Computed values

[hybrid DFT (HSE06)] MnSe3Zn2 in Cc, No. 9: calculated band-gap energy = 2.68 eV
[DFT (r2SCAN)] Sr3SeO6 in Cc: calculated band-gap energy = 3.24 eV
[DFT (r2SCAN)] Au6Cu5Ge in Cmmm, No. 65: calculated band-gap energy = 0.00 eV
[hybrid DFT (HSE06)] Ba2SiS4 in Ama2: calculated band-gap energy = 4.09 eV
[DFT (r2SCAN)] InLa4Pt2 in Pbam, No. 55: calculated band-gap energy = 0.00 eV
[DFT (r2SCAN)] PtRhSr4 in C2/c, No. 15: calculated band-gap energy = 0.00 eV
[hybrid DFT (HSE06)] C12H10N2 in Pc, No. 7: calculated band-gap energy = 3.16 eV
[hybrid DFT (HSE06)] NaBe2GaF8 in C2/m: calculated band-gap energy = 8.09 eV
[hybrid DFT (HSE06)] Ba3Br8Sr in I4/mmm, No. 139: calculated band-gap energy = 5.56 eV
[hybrid DFT (HSE06)] Na4NpO5 in I4/m, No. 87: calculated band-gap energy = 4.16 eV
[hybrid DFT (HSE06)] Y6UO12 in R-3: calculated band-gap energy = 3.76 eV
[hybrid DFT (HSE06)] AgAuBaGeSe4 in C2, No. 5: calculated band-gap energy = 0.82 eV